[HSE06 on r2SCAN geometries] Si (space group Fd-3m, cubic), vacant Si site at the Shockley partial with a 30° angle between line and Burgers vector, Burgers vector 1/6⟨112⟩, line along ⟨110⟩, glide plane (111), core structure: glide set, with its core atoms paired along the line, one defect per 15.4 Å of line (remark: the same calculation in r2SCAN missed its lab check): E_b to the dislocation (E_b > 0 attractive), E_F − E_VBM = 0.16 eV = 1.83 eV, E_b to the dislocation (E_b > 0 attractive), E_F − E_VBM = 1.11 eV = 1.43 eV